Calculated properties

H2S adsorbed on Si0.5Ge0.5(100)-(2×1), with one H on each dimer atom, coverage 0.82 per nm², intact; r2SCAN+rVV10 (remark: one random arrangement of the alloy); closest nonbonded contact between adsorbate S and surface H 2.84 angstrom; largest S-H bond length change, adsorbed minus free molecule 0.003 angstrom
SO₂ adsorbed on silicon (100)-(2×1) terminated with one H per dimer atom, 0.85 intact molecules per nm²; r2SCAN+rVV10 (remark: at best metastable, as a reacted form is lower in r2SCAN+rVV10); closest nonbonded contact between adsorbate S and surface H 2.50 angstrom; largest S-O bond length change, adsorbed minus free molecule 0.007 angstrom